Computed values

| Compound | System | Functional | Remark | Calculated gap between the doped cell's filled and empty bands (at the sampled k-points) [eV] |
|---|---|---|---|---|
| R3m InGaZnO4 with 11.1% of the Ga atoms replaced by As (1.4×10²¹ cm⁻³) | non-SOC calculation, crystal with distinct Ga and Zn layers, ordered array of charge-neutral dopants, local symmetry C_s, undoped lattice constants from r2SCAN | HSE06 on r²SCAN geometries | not checked against measurements; another form is close in energy, and other methods may prefer it | 1.799 |